Computed values

Task: estimate the r²SCAN result for La$_3$Pt$_2$AuIn$_3$ in P-62m, No. 189.
Answer: mean Bader basin volume (La) 22.0 Å³, mean Bader basin volume (Pt) 28.8 Å³, mean Bader basin volume (Au) 26.4 Å³ and mean Bader basin volume (In) 23.3 Å³